Computed values

When tetragonal Sc<sub>5</sub>Bi<sub>4</sub>Te [#87] is calculated with r2SCAN meta-GGA, the D(E) averaged from about 0.4 eV below to about 0.4 eV above E<sub>F</sub> is 0.355 states/eV per atom.
We ran rev-vdW-DF2 on a neutral vacancy on the La sublattice (7-fold site) in orthorhombic La<sub>2</sub>NiS [#63] (simulation box of 32 atoms) and found that its D(E) averaged from about 0.4 eV below to about 0.4 eV above E<sub>F</sub> is 0.683 states/eV per atom.
When hexagonal MgCdCu<sub>3</sub>Si [#186] is calculated with DFT (PBEsol) (remark: doubtful), the D(E) averaged from about 0.4 eV below to about 0.4 eV above E<sub>F</sub> is 0.226 states/eV per atom.
When trigonal ScMn<sub>3</sub>Ni<sub>8</sub> [#156] is calculated with optPBE-vdW, the D(E) averaged from about 0.4 eV below to about 0.4 eV above E<sub>F</sub> is 0.938 states/eV per atom, the spin polarization near E<sub>F</sub> is -34.82 % and the largest local magnetic moment (spin contribution) is 3.642 μB.
We ran DFT (PBEsol) on Ge substituting for As in BaCu6As2 [P4/mmm] (1 in 8) and found that its D(E) averaged from about 0.4 eV below to about 0.4 eV above E<sub>F</sub> is 0.318 states/eV per atom.
When substitutional Be in hcp Ru [#194] (1 out of 36) is calculated with DFT (PBEsol), the D(E) averaged from about 0.4 eV below to about 0.4 eV above E<sub>F</sub> is 0.820 states/eV per atom.
When a Cr dopant on a Pd site in orthorhombic PbPdO<sub>2</sub> [#74] (1 out of 8) is calculated with r2SCAN meta-GGA, the D(E) averaged from about 0.4 eV below to about 0.4 eV above E<sub>F</sub> is 0.084 states/eV per atom, the spin polarization near E<sub>F</sub> is 15.03 %, the total spin magnetic moment of the cell is 3.972 μB and the largest local magnetic moment (spin contribution) is 3.018 μB.
We ran r2SCAN+D3(BJ) on trigonal Ce<sub>2</sub>GeBr<sub>2</sub> [#164] (remark: doubtful: the cell isn't fully relaxed) and found that its D(E) averaged from about 0.4 eV below to about 0.4 eV above E<sub>F</sub> is 1.582 states/eV per atom, its spin polarization near E<sub>F</sub> is 93.39 % and its largest local magnetic moment (spin contribution) is 0.929 μB.
We ran HISS on tetragonal ScRhPtSn [#119] and found that its D(E) averaged from about 0.4 eV below to about 0.4 eV above E<sub>F</sub> is 0.195 states/eV per atom.
We ran r2SCAN+rVV10 on Al substituting for In in Ge2BiInTe5 [P3m1] (1 in 4) and found that its D(E) averaged from about 0.4 eV below to about 0.4 eV above E<sub>F</sub> is 0.252 states/eV per atom.
When tetragonal HfPd<sub>6</sub>In [#123] is calculated with r2SCAN+SOC (remark: doubtful: the average over energy may be far from the value at the Fermi level itself, and can even change the other way), the D(E) averaged from about 0.4 eV below to about 0.4 eV above E<sub>F</sub> is 0.416 states/eV per atom.
When ScRhGa5 [P4/mmm] is calculated with r2SCAN+rVV10, the D(E) averaged from about 0.4 eV below to about 0.4 eV above E<sub>F</sub> is 0.276 states/eV per atom.
When a P dopant on a N site (site 3 of 3) in monoclinic Ga<sub>2</sub>NAs [#6] (1 out of 6) is calculated with SCAN+rVV10, the D(E) averaged from about 0.4 eV below to about 0.4 eV above E<sub>F</sub> is 0.076 states/eV per atom.
We ran HSE12s on a neutral Rh-on-Pd antisite in delafossite RhPdO<sub>2</sub> (simulation box of 28 atoms) and found that its D(E) averaged from about 0.4 eV below to about 0.4 eV above E<sub>F</sub> is 0.087 states/eV per atom.
When a neutral vacancy on the La sublattice (next to 2 Po and 4 Te) in cubic La<sub>4</sub>PoTe<sub>3</sub> [#221] (simulation box of 32 atoms) is calculated with r2SCAN+SOC, the D(E) averaged from about 0.4 eV below to about 0.4 eV above E<sub>F</sub> is 0.649 states/eV per atom.
When rutile IrO<sub>2</sub> is calculated with MS2, the D(E) averaged from about 0.4 eV below to about 0.4 eV above E<sub>F</sub> is 0.471 states/eV per atom.
When a neutral vacancy on the S sublattice (next to 1 W and 2 Zr) in orthorhombic Zr<sub>2</sub>WMoS<sub>8</sub> [#25] (simulation box of 24 atoms) is calculated with HSE06+D3(BJ), the D(E) averaged from about 0.4 eV below to about 0.4 eV above E<sub>F</sub> is 0.266 states/eV per atom.
When a Sc dopant on a Ti site in monoclinic TiMoGe<sub>4</sub> [#12] (1 out of 6) is calculated with HSEsol, the D(E) averaged from about 0.4 eV below to about 0.4 eV above E<sub>F</sub> is 0.286 states/eV per atom.
When monoclinic Au<sub>3</sub>Cu<sub>8</sub> [#12] is calculated with DFT (PBEsol), the D(E) averaged from about 0.4 eV below to about 0.4 eV above E<sub>F</sub> is 0.302 states/eV per atom.
When a Mo dopant on a vanadium site (12-fold site) in tetragonal V<sub>5</sub>Sb<sub>4</sub> [#87] (1 out of 15) is calculated with OFR2, the D(E) averaged from about 0.4 eV below to about 0.4 eV above E<sub>F</sub> is 0.723 states/eV per atom.
We ran r2SCAN meta-GGA on a neutral Ti-on-Zn antisite in Zr4TiZn [Cmmm] (36-atom cell) and found that its D(E) averaged from about 0.4 eV below to about 0.4 eV above E<sub>F</sub> is 1.206 states/eV per atom.
When an Ir dopant on a Ru site in tetragonal YRu<sub>2</sub>Ga<sub>2</sub>B [#123] (1 out of 8) is calculated with HISS, the D(E) averaged from about 0.4 eV below to about 0.4 eV above E<sub>F</sub> is 0.218 states/eV per atom.
We ran HSE12s on YbPd2Pt [P4/mmm] and found that its D(E) averaged from about 0.4 eV below to about 0.4 eV above E<sub>F</sub> is 1.068 states/eV per atom.
When a neutral vacancy on the Cu sublattice (site 1 of 2) in tetragonal Ti<sub>2</sub>IrPtCu<sub>2</sub>Al<sub>2</sub> [#115] (simulation box of 32 atoms) is calculated with HISS, the D(E) averaged from about 0.4 eV below to about 0.4 eV above E<sub>F</sub> is 0.440 states/eV per atom.